DFT results

r2SCAN+rVV10//rev-vdW-DF2 gives Al(CH3)2F adsorbed on Al/Ir-terminated IrAl(110) (remark: the same calculation in rev-vdW-DF2 missed its lab check) an adsorption energy, with more negative values meaning stronger binding of -2.40 eV and a formation energy relative to Al(s), CH4(g), HF(g) and H2(g) of -2.40 eV. r2SCAN+rVV10 gives a Cl atom (bonded to Ta, and to Cu of the surface; one of 4 alike) of intact adsorbed TaCl5 on bare (111)-oriented copper surface (coverage 1.14 per nm²) a r(Cl-Ta) of 2.42 Å, a Cl(adsorbate)-Cu(surface) bond distance of 2.42 Å and a height above the topmost non-hydrogen atom of the adsorbate-free surface of 2.4 Å. unimolecular rate theory on PBE0-D3(BJ) predicts that gaseous cyclo[CH(CH3)CH2CH2CH2CH2CH2] (10 Pa in 100 Pa of N2) (remark: the same calculation in ωB97M-V missed its lab check on main-group rates; faster routes may be missing) has a lg(k_upper / s⁻¹) at 100 °C, one-step unimolecular decomposition, sum over channels of -30.9, a lg(k_upper / s⁻¹) at 200 °C, one-step unimolecular decomposition, sum over channels of -20.3, a lg(k_upper / s⁻¹) at 300 °C, one-step unimolecular decomposition, sum over channels of -13.3, a lg(k_upper / s⁻¹) at 400 °C, one-step unimolecular decomposition, sum over channels of -8.5 and a conservative (lower-bound) decomposition temperature, total one-step unimolecular rate of 0.01 s⁻¹ of 605 °C. r2SCAN+rVV10 gives Mg single atom on suspended monolayer h-BN containing a four-atom vacancy cluster (N + 3 nearest neighbours) (where it lands, in a periodic sheet of 68 atoms) an E_HOMO vs. vacuum level on the side with the atom of -5.93 eV and a lowest unoccupied level relative to vacuum on the atom side of -5.49 eV. B2GP-PLYP-D3(BJ)//ωB97X-D3(BJ) gives the polar dissociation of an isolated MoO2FCl molecule to MoO2F⁺ and Cl⁻ by electron impact (remark: not checked against measurements) a 0 K thermochemical limit for the reaction of 10.18 eV. PBEsol ΔSCF on r2SCAN geometries predicts that S on N's site next to interstitial N in wurtzite GaN (space group P63mc) (charge 0, atom: N with 1 S at 1.64 Å and 3 Ga at 1.87 to 2.28 Å, 1.6 Å from the defect) (remark: such values missed their lab check) has a N 1s BE shift vs. pristine crystal of -0.41 eV. ωB97M(2)//PBE0-D3(BJ) gives the gas-phase reaction SiBr → Si + Br a bond strength as the dissociation enthalpy at T = 298 K of 359.2 kJ/mol. RPBE on rescaled r2SCAN geometries predicts that the B interstitial (B_{i}) in SiTi (space group Pnma, #62) (most stable site, B next to 2 Si and 4 Ti, B taken from α-rhombohedral B) (remark: not checked against measurements) has a solution energy without ZPE correction of 1.34 eV. PBEsol predicts that Al2Ba (space group Fd-3m, #227) (r2SCAN structure) has a vF (Fermi-surface average) of 6.69 ×10⁵ m/s. r2SCAN+rVV10 predicts that a single W adatom on hydroxylated α-Al2O3(0001), with 15.3 bridging OH per nm² (unreacted with the surface) (remark: this method missed its lab check) has an atomic binding energy to the surface, referenced to the atom in vacuum (positive if bound) of 0.91 eV. LC-ωPBE-D3(BJ)/SMD//B3LYP-D4 gives Si–C bond cleavage in the SiC or SiCO cluster model Si(OH)3-C(SiH3)3 by HF in aqueous solution (3 further explicit waters, etchant at 1 mol/L, associative path) (remark: this method missed its lab check; rough, as its top isn't a saddle) an overall free-energy barrier ΔG‡ (25 °C, largest climb from the reactants or any earlier minimum) of 122.1 kJ/mol and a base-10 logarithm of the per-bond Eyring rate in s⁻¹ at 25 °C and an etchant concentration of 1 mol L⁻¹ of -8.6. B3LYP-D4/C-PCM predicts that the second intermediate in the aqueous cleavage of the Si-O bond of Si(CH2NH2)(OH)2-OSiH3 (a cluster model of a low-k film or a silane's monolayer) by HF with H3O⁺ (3 further explicit waters, etchant at 1 mol/L, its parts already together, associative path; at this point: adduct) has a length of the Si–O bond to the leaving group of 2.006 Å, a new Si–F bond length of 1.689 Å and an angle between the newly formed bond and the leaving-group bond of 176 deg.